Computed values

| Formula | Symmetry | Case | Theory | Remark | Result |
|---|---|---|---|---|---|
| silver gold gallium fluoride Ag2AuGaF6 | #12 | (0 1 0) face, slab thickness = 17.1 Å | HSE06 hybrid DFT | - | EA 4.3 eV |
| Si(0 1 0) | #11 | hydrogen-terminated film, 5.8 Å thick | N12-SX | - | EA 2.6 eV |
| strontium iridium platinum silicide Sr2IrPtSi2 | #115 | - | r2SCAN meta-GGA | doubtful: the cell and its end members may not have kept one structure | energy relative to the composition-weighted average of SrIrSi and SrPtSi in their P4/nmm forms -4.113 meV/atom |
| cesium mercury gallium telluride CsHg2GaTe4 | #23 | (0 0 1) face, slab thickness = 9.4 Å | HSE06 hybrid DFT | - | surface energy 0.1 J m⁻² |